Computed values

W (Im-3m), free-standing 0.62 nm diameter [100] nanowire, 6 atoms per repeat
functional: PBEsol + non-self-consistent spin-orbit coupling on rescaled r²SCAN geometries
density of states at the Fermi level: 1.29 states/(eV atom)

dinickel silicide (Pnma), randomly placed Si atoms on Ni sites, 6.2 per 100 lattice sites, or 9% of the Ni sites
functional: r²SCAN on PBEsol geometries
density of states at the Fermi level: 0.38 states/(eV atom)

Al (Fm-3m), randomly placed interstitial B atoms, 12.0 per 100 lattice sites
functional: LDA on PBEsol geometries
density of states at the Fermi level: 0.39 states/(eV atom)

CoSi2 (Fm-3m), free-standing 1.2 nm diameter [100] nanowire, 48 atoms per repeat, as Co16Si32
functional: RPBE on rescaled r²SCAN geometries
remark: functionals differ widely on its moments; its moments gain little, and may vanish with more k-points
density of states at the Fermi level: 0.397 states/(eV atom)

elemental tantalum (Im-3m), free-standing 0.66 nm thick (100) film, 4 atomic layers
functional: RPBE on rescaled r²SCAN geometries
density of states at the Fermi level: 0.987 states/(eV atom)

rhodium monosilicide (P213), free-standing 1.04 nm diameter [111] nanowire, 54 atoms per repeat, as Rh27Si27
functional: PBEsol on rescaled r²SCAN geometries
remark: partly reconstructed from the ideal cut
density of states at the Fermi level: 0.535 states/(eV atom)

cobalt monosilicide (P213), randomly placed Co vacancies, 12.0 per 100 lattice sites, or 24% of the Co sites
functional: r²SCAN on PBEsol geometries
density of states at the Fermi level: 0.34 states/(eV atom)

Ag (Fm-3m), free-standing 4.03 nm thick (111) film, 17 atomic layers
functional: PBEsol on rescaled r²SCAN geometries
density of states at the Fermi level: 0.271 states/(eV atom)

Nb (Im-3m), free-standing 0.99 nm diameter [111] nanowire, 12 atoms per repeat
functional: RPBE on rescaled r²SCAN geometries
remark: the relaxation wasn't fully converged; functionals differ widely on its moments
density of states at the Fermi level: 1.67 states/(eV atom)

elemental ruthenium (P63/mmc), randomly placed interstitial C atoms, 6.2 per 100 lattice sites
functional: PBEsol
density of states at the Fermi level: 0.77 states/(eV atom)

nickel disilicide (Fm-3m), free-standing 1.66 nm diameter [110] nanowire, 63 atoms per repeat, as Ni21Si42
functional: RPBE on rescaled r²SCAN geometries
density of states at the Fermi level: 0.450 states/(eV atom)

Co (P63/mmc), randomly placed Si atoms on Co sites, 12.0 per 100 lattice sites, begun with parallel moments
functional: PBEsol
density of states at the Fermi level: 0.94 states/(eV atom)

PtSi (Pnma), randomly placed Si atoms on Pt sites, 12.0 per 100 lattice sites, or 24% of the Pt sites
functional: r²SCAN on PBEsol geometries
remark: the perfect host distorts too; the lattice partly rebuilt itself on relaxing; a cell changed shape, which a film might not allow; not fully relaxed
density of states at the Fermi level: 0.26 states/(eV atom)

rhodium aluminide (Pm-3m), free-standing 0.57 nm diameter [110] nanowire, 8 atoms per repeat, as Al4Rh4
functional: RPBE on rescaled r²SCAN geometries
density of states at the Fermi level: 0.472 states/(eV atom)

nickel monoaluminide (Pm-3m), antisite disorder, long-range order parameter 0.00, where 1 is ordered and 0 random
functional: r²SCAN on PBEsol geometries
remark: the lattice partly rebuilt itself on relaxing; a cell changed shape, which a film might not allow
density of states at the Fermi level: 0.43 states/(eV atom)
energy above the perfect crystal: 0.269 eV/atom

niobium monoarsenide (I41md), free-standing 0.61 nm diameter [110] nanowire, 8 atoms per repeat, as Nb4As4
functional: PBEsol on rescaled r²SCAN geometries
remark: partly reconstructed from the ideal cut
density of states at the Fermi level: 0.318 states/(eV atom)